Simulation summary

With r2SCAN, we obtain for LaO4Sc2 in #227 a bare conduction-electron plasma energy Ep of 3.02 eV, a lowest plasmon energy ħω_pl of 1.50 eV, an extent of the optically clear region above the plasmon energy of 3.74 eV, a solar absorptance of an opaque sample of 71 %, a visible light transmittance of a 10 nm film of 94 % and a mean ε2 over 800–2500 nm (interband only, no Drude term) of 1.0.
Calculations on As3CaCu4 in #123 with r2SCAN yield a bare conduction-electron plasma energy Ep of 3.88 eV, a lowest plasmon energy ħω_pl of 15.90 eV, a solar absorptance of an opaque sample of 52 %, a visible light transmittance of a 10 nm film of 35 %, a hyperbolic bandwidth of 0.00 eV and a mean ε2 over 800–2500 nm (interband only, no Drude term) of 18.
With r2SCAN, we obtain for MoNi9Si2 in #123 a bare conduction-electron plasma energy Ep of 2.62 eV, a smallest principal Drude plasma energy ħω_p of 1.67 eV, a lowest plasmon energy ħω_pl of 19.18 eV, a negative of the ratio of the real to the imaginary part of the permittivity at 633 nm of 0.28, a solar absorptance of an opaque sample of 35 % and a visible light transmittance of a 10 nm film of 15 %.
With r2SCAN, we obtain for Ga4La3Ni2 in #12 a bare conduction-electron plasma energy Ep of 2.49 eV, a smallest principal Drude plasma energy ħω_p of 1.79 eV, a lowest plasmon energy ħω_pl of 13.08 eV, a negative of the ratio of the real to the imaginary part of the permittivity at 633 nm of 0.05, a solar absorptance of an opaque sample of 43 % and a visible light transmittance of a 10 nm film of 25 %.
With r2SCAN, we obtain for Sc3CuZn2 in Cmmm a bare conduction-electron plasma energy Ep of 4.75 eV, a smallest principal Drude plasma energy ħω_p of 4.68 eV, a lowest plasmon energy ħω_pl of 13.17 eV, a solar absorptance of an opaque sample of 48 %, a visible light transmittance of a 10 nm film of 34 % and a hyperbolic bandwidth of 0.00 eV.
Calculations on Ti2VCuN in P4/mmm with r2SCAN yield a bare conduction-electron plasma energy Ep of 2.80 eV, a lowest plasmon energy ħω_pl of 14.39 eV, a solar absorptance of an opaque sample of 45 %, a visible light transmittance of a 10 nm film of 19 %, a hyperbolic bandwidth of 0.00 eV and a mean ε2 over 800–2500 nm (interband only, no Drude term) of 29.
Calculations on As3Rh4Sr in #123 with r2SCAN yield a bare conduction-electron plasma energy Ep of 3.63 eV, a smallest principal Drude plasma energy ħω_p of 3.06 eV, a lowest plasmon energy ħω_pl of 17.14 eV, a negative of the ratio of the real to the imaginary part of the permittivity at 633 nm of 0.07, a solar absorptance of an opaque sample of 46 % and a visible light transmittance of a 10 nm film of 27 %.
Calculations on Sc3PdGa5 in P-62m with r2SCAN yield a bare conduction-electron plasma energy Ep of 2.60 eV, a smallest principal Drude plasma energy ħω_p of 2.35 eV, a lowest plasmon energy ħω_pl of 14.69 eV, a solar absorptance of an opaque sample of 46 %, a visible light transmittance of a 10 nm film of 18 % and a hyperbolic bandwidth of 0.00 eV.
Calculations on Al4GaZn4 in #139 with r2SCAN yield a bare conduction-electron plasma energy Ep of 10.92 eV, a smallest principal Drude plasma energy ħω_p of 10.62 eV, a lowest plasmon energy ħω_pl of 14.39 eV, a negative of the ratio of the real to the imaginary part of the permittivity at 633 nm of 0.78, a solar absorptance of an opaque sample of 12 % and a visible light transmittance of a 10 nm film of 7 %.
Calculations on HfTiIr6 in P4/mmm with r2SCAN yield a bare conduction-electron plasma energy Ep of 5.73 eV, a smallest principal Drude plasma energy ħω_p of 5.63 eV, a solar absorptance of an opaque sample of 39 %, a visible light transmittance of a 10 nm film of 13 %, a hyperbolic bandwidth of 0.00 eV and a mean ε2 over 800–2500 nm (interband only, no Drude term) of 33.
Calculations on Ti4Pt5Al in P4/mmm with r2SCAN yield a bare conduction-electron plasma energy Ep of 4.09 eV, a smallest principal Drude plasma energy ħω_p of 1.06 eV, a lowest plasmon energy ħω_pl of 12.03 eV, a negative of the ratio of the real to the imaginary part of the permittivity at 633 nm of 0.01, a solar absorptance of an opaque sample of 40 % and a visible light transmittance of a 10 nm film of 23 %.
With r2SCAN, we obtain for AgLa2Pd2 in #127 a bare conduction-electron plasma energy Ep of 3.43 eV, a smallest principal Drude plasma energy ħω_p of 3.33 eV, a lowest plasmon energy ħω_pl of 10.75 eV, a negative of the ratio of the real to the imaginary part of the permittivity at 633 nm of 0.24, a solar absorptance of an opaque sample of 43 % and a visible light transmittance of a 10 nm film of 36 %.
Calculations on Pr3Sn5 in #63 with r2SCAN yield a bare conduction-electron plasma energy Ep of 2.49 eV, a smallest principal Drude plasma energy ħω_p of 2.32 eV, a lowest plasmon energy ħω_pl of 13.33 eV, a solar absorptance of an opaque sample of 42 %, a visible light transmittance of a 10 nm film of 19 % and a hyperbolic bandwidth of 0.00 eV.
Calculations on GeMnPd in #189 with r2SCAN yield a bare conduction-electron plasma energy Ep of 4.13 eV, a smallest principal Drude plasma energy ħω_p of 3.77 eV, a lowest plasmon energy ħω_pl of 16.24 eV, a negative of the ratio of the real to the imaginary part of the permittivity at 633 nm of 0.03, a solar absorptance of an opaque sample of 44 % and a visible light transmittance of a 10 nm film of 26 %.
Calculations on Pt9InGa2 in P4/mmm with r2SCAN yield a bare conduction-electron plasma energy Ep of 3.93 eV, a smallest principal Drude plasma energy ħω_p of 3.22 eV, a lowest plasmon energy ħω_pl of 21.02 eV, a solar absorptance of an opaque sample of 40 %, a visible light transmittance of a 10 nm film of 10 % and a hyperbolic bandwidth of 0.00 eV.
With r2SCAN, we obtain for RhSiTi in #189 a bare conduction-electron plasma energy Ep of 2.43 eV, a smallest principal Drude plasma energy ħω_p of 1.86 eV, a lowest plasmon energy ħω_pl of 19.09 eV, a solar absorptance of an opaque sample of 45 %, a visible light transmittance of a 10 nm film of 22 % and a hyperbolic bandwidth of 0.00 eV.
With r2SCAN, we obtain for B8CaTh in #65 a bare conduction-electron plasma energy Ep of 3.38 eV, a smallest principal Drude plasma energy ħω_p of 2.79 eV, a lowest plasmon energy ħω_pl of 17.80 eV, a solar absorptance of an opaque sample of 54 %, a visible light transmittance of a 10 nm film of 44 % and a hyperbolic bandwidth of 0.00 eV.
Calculations on Cu4GaTe5 in #160 with r2SCAN+rVV10 yield a bare conduction-electron plasma energy Ep of 3.64 eV, a smallest principal Drude plasma energy ħω_p of 2.05 eV, a lowest plasmon energy ħω_pl of 15.35 eV, a solar absorptance of an opaque sample of 52 %, a visible light transmittance of a 10 nm film of 73 % and a hyperbolic bandwidth of 0.00 eV.
Calculations on CuFe4Rh5 in #123 with r2SCAN yield a bare conduction-electron plasma energy Ep of 4.98 eV, a smallest principal Drude plasma energy ħω_p of 4.56 eV, a solar absorptance of an opaque sample of 40 %, a visible light transmittance of a 10 nm film of 14 %, a hyperbolic bandwidth of 0.00 eV and a mean ε2 over 800–2500 nm (interband only, no Drude term) of 27.
With r2SCAN, we obtain for AlMo6V2 in #12 a bare conduction-electron plasma energy Ep of 3.36 eV, a smallest principal Drude plasma energy ħω_p of 2.89 eV, a lowest plasmon energy ħω_pl of 15.96 eV, a negative of the ratio of the real to the imaginary part of the permittivity at 633 nm of 0.04, a solar absorptance of an opaque sample of 35 % and a visible light transmittance of a 10 nm film of 13 %.
Calculations on NbAl12 in Im-3 with r2SCAN yield a bare conduction-electron plasma energy Ep of 3.59 eV, a lowest plasmon energy ħω_pl of 16.31 eV, a negative of the ratio of the real to the imaginary part of the permittivity at 633 nm of 0.45, a solar absorptance of an opaque sample of 28 %, a visible light transmittance of a 10 nm film of 9 % and a mean ε2 over 800–2500 nm (interband only, no Drude term) of 80.
Calculations on La3Pd3Te4 in #220 with r2SCAN+rVV10 yield a bare conduction-electron plasma energy Ep of 1.69 eV, a lowest plasmon energy ħω_pl of 13.53 eV, a solar absorptance of an opaque sample of 63 %, a visible light transmittance of a 10 nm film of 30 % and a mean ε2 over 800–2500 nm (interband only, no Drude term) of 5.6.
Calculations on Rh2ZnSn4 in R-3m with r2SCAN yield a bare conduction-electron plasma energy Ep of 5.35 eV, a smallest principal Drude plasma energy ħω_p of 3.52 eV, a lowest plasmon energy ħω_pl of 14.68 eV, a negative of the ratio of the real to the imaginary part of the permittivity at 633 nm of 0.18, a solar absorptance of an opaque sample of 38 % and a visible light transmittance of a 10 nm film of 31 %.
With r2SCAN, we obtain for B4MgNb in #71 a bare conduction-electron plasma energy Ep of 5.27 eV, a smallest principal Drude plasma energy ħω_p of 3.97 eV, a lowest plasmon energy ħω_pl of 22.02 eV, a solar absorptance of an opaque sample of 47 %, a visible light transmittance of a 10 nm film of 30 % and a hyperbolic bandwidth of 0.00 eV.